formula	symmetry	method	result
MgZr₇H₁₆ (magnesium zirconium hydride)	Fm-3m	r2SCAN	mean atomic volume 9 Å3/atom
TbCrO₃ (terbium chromium oxide)	Pnma	r2SCAN+U	EFG Vzz (Cr) 0.84 ×10²¹ V/m²; Cr-site field-gradient asymmetry parameter 0.77; magnitude of CQ(Cr) 3.05 MHz; highest ν_NQR(Cr) 1.67 MHz
Y₂Ni₂Zn intermetallic	Immm	r2SCAN	elastic stiffness constant C44 20.7 GPa; elastic stiffness constant C55 33.4 GPa; elastic stiffness constant C66 52.7 GPa
Pd₆Au₅Ge (palladium gold germanide)	Immm	r2SCAN	EFG Vzz (Ge) 4.74 ×10²¹ V/m²; Ge-site field-gradient asymmetry parameter 0.09; magnitude of CQ(Ge) 22.5 MHz; highest ν_NQR(Ge) 3.74 MHz
CaRh₂Ga₂ intermetallic	I4/mmm	r2SCAN	spectral width of the hyperbolic regime 0.00 eV; average interband contribution to Im(ε) in the 800–2500 nm range 39
Sc₄IrBi intermetallic	P2₁/m	r2SCAN	plasma frequency 1.86 eV; vF,rms 2.00 ×10⁵ m/s; ρ0 × λ 30.7 ×10⁻¹⁶ Ω m²; lowest plasma frequency ωp 1.38 eV; max. plasma freq. 2.08 eV; ρ0λ along the best axis 24.0 ×10⁻¹⁶ Ω m²
Aurivillius-phase SrBi2Ta2O9	Cmc21	r2SCAN	electron DOS effective mass 1.2 mₑ; NC (300 K) 3.3e+19 cm^-3; energy of the next conduction band above the lowest one 0.07 eV; hole effective mass mh* 3.9 mₑ; density of states effective mass of holes 9.1 mₑ; effective DOS Nv (T = 300 K) 6.9e+20 cm^-3
K₂Ca₃Cl₈ (potassium calcium chloride)	C2/m	r2SCAN+rVV10	splitting of the top two valence bands 0.00 eV
Ba₆Y₂Ga₄O₁₅ (barium yttrium gallium oxide)	P2/c	r2SCAN	electron DOS effective mass 0.49 mₑ; NC (300 K) 8.7e+18 cm^-3; energy of the next conduction band above the lowest one 0.16 eV; hole effective mass mh* 13 mₑ; density of states effective mass of holes 11 mₑ; effective DOS Nv (T = 300 K) 9e+20 cm^-3
Y₃MnTe (yttrium manganese telluride)	P2₁/m	r2SCAN+rVV10	average net Bader charge per Y atom 1.14 e; average net Bader charge per Mn atom -1.66 e; average net Bader charge per Te atom -1.78 e
Fe₃Ir intermetallic	Fm-3m	r2SCAN	DOS at EF with SOC 0.31 per eV per atom; spin-orbit-corrected cohesive energy E_coh 5.21 eV per atom
Sr₂Ni(BO₃)₂	C2/m	HSE06	calculated lowest direct bandgap 5.45 eV
BaPdTe (barium palladium telluride)	P6₃/mmc	r2SCAN+rVV10	ab-plane hole mass 0.14 mₑ; hole effective mass along c 1.0 mₑ
C14H15FO3S	P-1	r2SCAN+rVV10	electron DOS effective mass 12 mₑ; NC (300 K) 1e+21 cm^-3; energy of the next conduction band above the lowest one 0.06 eV; hole effective mass mh* 12 mₑ; density of states effective mass of holes 10 mₑ; effective DOS Nv (T = 300 K) 8.2e+20 cm^-3
CaSmCuO₃Cl	P4/nmm	r2SCAN	effective mass of conduction electrons within the a–b plane 0.70 mₑ
YSc₂Cu₂Ga₂ intermetallic	R-3m	r2SCAN	mean Bader basin volume V_Bader of Y 16.7 Å^3; mean Bader basin volume V_Bader of Sc 13.2 Å^3; mean Bader basin volume V_Bader of Cu 20.3 Å^3; mean Bader basin volume V_Bader of Ga 25.1 Å^3
VAu₄ intermetallic	I4/m	r2SCAN	logarithmic volume derivative of the magnetic moment 0.72; bulk modulus 145 GPa
C₆H₁₃Cl₂Fe₂NO₁₁	Cc	r2SCAN+U+rVV10	modulus of rigidity 7.4 GPa; Young's modulus E 19.8 GPa; Poisson's ratio ν 0.33; volumetric mass density 1.95 g/cm^3; bulk modulus 18.8 GPa; elastic anisotropy index Aᵁ 0.94
As2Se	P-3m1	r2SCAN+rVV10	As–As nearest-neighbor distance 2.52 Å; first-neighbor distance r(As–Se) 2.61 Å
SrSnOTe	Pbcm	r2SCAN+rVV10 shifted to the HSE06 gap	long-wavelength refractive index 2.55; electronic dielectric constant 6.52; index of refraction at 589 nm 2.87; birefringence in the long-wavelength limit 0.249; birefringence (λ = 589 nm) 0.379; absorption threshold for vertical transitions at α = 1 μm⁻¹ 2.35 eV
La₃CuAu₃ intermetallic	Imm2	r2SCAN	real part of the dielectric constant at a wavelength of 633 nm -8.2; imaginary dielectric function ε2(633 nm) 12
FeCoGa2	P4/mmm	r2SCAN	gallium 4p occupation number per atom 2.4; occupied Ga 4p band centre relative to EF -4.58 eV
P₄O₉	R-3c	r2SCAN+rVV10	E_above_hull 48 meV/atom; cohesive energy 5.11 eV per atom; volumetric mass density 2.79 g/cm^3
KCeHg2Br8	P-1	r2SCAN+rVV10 shifted to the HSE06 gap	n (λ = 589 nm, E at 24° to b) 1.78; principal refractive index at 589 nm (25° from a) 1.82; RI at 589 nm (8° from the c axis) 1.94